compound  space group  case  functional  remark  density of states within about 0.2 eV of the Fermi level [states/eV per atom]
(001)-oriented tetragonal Zn4Ag surface  I4/mmm  9.6 Å thick film  r2SCAN  doubtful  0.404